Mn6InGa3Al2 in Cm, #8 by SevenNet-l3i5 (machine-learned potential) → formation energy per atom -0.13 eV atom⁻¹
Ba3La6CoCu2 in P-31m, P-31m order with 33% unlike pairs by DFT-HSE06 (remark: doubtful: it includes the strain energy of another functional's geometry) → formation energy per atom 0.11 eV atom⁻¹
In2SnS4 in Cmcm, #63 by DFT-r2SCAN → formation energy per atom -0.64 eV atom⁻¹
RbReF6 in R-3m, #166 by SevenNet-l3i5 (machine-learned potential) → formation energy per atom -2.47 eV atom⁻¹